DFT results

Within r²SCAN, Nb$_5$Sb$_4$ (#87) is found to have a fraction of incident solar radiation absorbed by a flat surface of 46 %, a −Re(ε)/Im(ε) at a wavelength of 633 nm of 0.00, a reflectance at 633 nm of 50 % and a visible light transmittance of a film 10 nm thick of 25 %.

Ga$_5$NiSc (#123) was studied in r²SCAN, where its fraction of incident solar radiation absorbed by a flat surface equals 37 %, its −Re(ε)/Im(ε) at a wavelength of 800 nm equals 0.00, its reflectance at 800 nm equals 58 % and its visible light transmittance of a film 10 nm thick equals 14 %.

In$_2$Mg$_3$Ba (#191) was studied in r²SCAN, where its fraction of incident solar radiation absorbed by a flat surface equals 33 %, its −Re(ε)/Im(ε) at a wavelength of 250 nm equals 1.47, its reflectance at 250 nm equals 64 %, its visible light transmittance of a film 10 nm thick equals 27 %, its ΔR between polarizations at 250 nm equals 4 points and its ratio of the two largest principal plasma energies (smaller/larger) equals 0.78.

Pd3Pt5P (Cmcm) was studied in r²SCAN, where its fraction of incident solar radiation absorbed by a flat surface equals 29 %, its −Re(ε)/Im(ε) at a wavelength of 633 nm equals 0.65, its reflectance at 633 nm equals 69 %, its visible light transmittance of a film 10 nm thick equals 21 %, its ΔR between polarizations at 633 nm equals 9 points and its ratio of the two largest principal plasma energies (smaller/larger) equals 0.92.